| compound | space group | case | method | remark | result | lab value |
|---|---|---|---|---|---|---|
| ZnPtSi | P4/nmm | - | optB86b-vdW | - | density of states within about 0.2 eV of the Fermi level 0.359 states/eV per atom | - |
| K3InNb2O8 | P-3m1 | - | GGA-PBEsol | - | calculated band gap 4.11 eV | - |
| ZnPbSe2 | I-42d | - | MS2 | - | hole mass (harmonic mean over directions) 1.248 m_e | - |
| Au2Ga2S3Se | P3m1 | at 3 GPa | LDA | - | density of states within about 0.2 eV of the Fermi level 0.319 states/eV per atom | - |
| Al2NaKPo3Te | C2 | - | LDA | - | calculated band gap 0.99 eV | - |
| ZnLiNaGeSe4 | Pc | - | r²SCAN | doubtful | hole mass (harmonic mean over directions) 0.690 m_e | - |
| CdCl2 | P3m1 | - | rVV10 | - | calculated band gap 3.10 eV | CdCl2 (phase not stated): band gap 6.7 eV (35 K, approximate, onset of interband transition above exciton peak, reflectance) |
| Ga4Ge2TeSe | I-4 | - | PET-MAD-S 1.6 (machine-learned potential) | - | transverse speed of sound in a polycrystal 2.414 km/s; elastic Debye temperature 273.4 K | - |